Calculated properties

isolated system of one neutral bromine atom and one neutral cesium atom, lowest electronic state located, positive if the negative end points away from Cs by scalar-relativistic r2SCAN => permanent dipole moment (PDM) at R = 0.7 Å -0.41 D, permanent dipole moment (PDM) at R = 0.8 Å 0.22 D, permanent dipole moment (PDM) at R = 0.9 Å 0.76 D, permanent dipole moment (PDM) at R = 1 Å 0.89 D, permanent dipole moment (PDM) at R = 1.1 Å 0.74 D, permanent dipole moment (PDM) at R = 1.2 Å 0.62 D
gaseous CrF4 by PBE0-D3(BJ) => magnitude of the dipole moment 0.00 D, ε_HOMO -10.05 eV, calculated energy difference between the LUMO and the HOMO 5.88 eV, E_ZPE 24.8 kJ mol⁻¹, entropy at 298 K and standard pressure 317 J/(mol K), harmonic vibrational frequency of the most intense IR band 803 cm^-1
isolated system of one neutral fluorine atom and one neutral rubidium atom, lowest electronic state located, positive if the negative end points away from Rb by scalar-relativistic r2SCAN => permanent dipole moment (PDM) at R = 1 Å 0.19 D, permanent dipole moment (PDM) at R = 1.1 Å -0.05 D, permanent dipole moment (PDM) at R = 1.2 Å -0.25 D, permanent dipole moment (PDM) at R = 1.3 Å -0.19 D, permanent dipole moment (PDM) at R = 1.4 Å 0.44 D, permanent dipole moment (PDM) at R = 1.5 Å 1.48 D
gaseous ScHCl2, name: dichlorohydridoscandium by ωB97M-V without VV10//ωB97X-D3(BJ) => magnitude of the dipole moment 0.33 D